Calculated properties

PET-OMat-S (machine-learned potential) predicts that TiFe2Ga [P4/mmm] has a B0 of 148 GPa.
PET-OMat-S (machine-learned potential) gives LiCuAl2S4 [I-4] a B0 of 63 GPa.
Experiment gives TaV2 (Fd-3m) a bulk modulus of 194 GPa (C15, 298 K). vdW-DF2 predicts that C15 TaV2 [Fd-3m] has a B0 of 182 GPa.
SOGGA gives Ir2SnGe [P-6m2] ((1+1) SL) a B0 of 194 GPa.
PET-OMAD-S (machine-learned potential) gives LaYScGaC [Pmmm] (1 + 1 superlattice) a B0 of 75 GPa.
r²SCAN gives Co4Fe2AlGa [P4/mmm] (1 + 1 superlattice) a B0 of 201 GPa.
PET-OMAD-S (machine-learned potential) predicts that Cu4Ge2Se3S3 [Pmm2] ((1+1) SL) has a B0 of 74 GPa.
PET-OMat-S (machine-learned potential) predicts that C15 HfCr2 has a B0 of 185 GPa.
GGA-PBEsol gives SrGeN [P4/nmm] a B0 of 72 GPa.
r²SCAN predicts that PdPtSi [P4/nmm] ((1+1) SL) has a B0 of 199 GPa.
PET-OMat-S (machine-learned potential) predicts that Co3Ni [C2/m] has a B0 of 172 GPa.
GGA-PBEsol gives Cs2Zn2AsP [P-3m1] ((2+2) SL) a B0 of 36 GPa.
GGA-PBEsol predicts that Ti2Ni2SiGe [Pmc21] ((4+4) SL) has a B0 of 181 GPa.
SevenNet-l3i5 (machine-learned potential) predicts that CdSc2O [R-3m] (remark: doubtful: it relaxed to a cell whose proportions differ from the given one's by over 8%) has a B0 of 149 GPa.
EAM (force field) gives Pt4NiCu3 [P4/mmm] a B0 of 199 GPa.
PET-MAD-S 1.6 (machine-learned potential) predicts that LaPdAl2 [Cmcm] has a B0 of 78 GPa.
HSE gives TiCrMn [I4mm] a B0 of 226 GPa.
SevenNet-0 (machine-learned potential) gives ScInN2 [Pmm2] ((3+3) SL) a B0 of 128 GPa.
SevenNet-l3i5 (machine-learned potential) predicts that AgHgAlGaO4 [P-6m2] (2 + 2 superlattice) has a B0 of 128 GPa.
SevenNet-l3i5 (machine-learned potential) predicts that YLa3O [Pm-3m] has a B0 of 54 GPa.
PET-MAD-S 1.6 (machine-learned potential) gives Ti2MgZnGa2 [P-6m2] ((1+1) SL) a B0 of 93 GPa.
PET-OMat-S (machine-learned potential) gives Ni6MnBi [Fm-3m] ((1+1) SL) a B0 of 154 GPa.
r²SCAN gives Sr2Fe2As2N [C2/m] a B0 of 79 GPa.
GGA-PBEsol predicts that MoPt2 [I4/mmm] has a B0 of 286 GPa.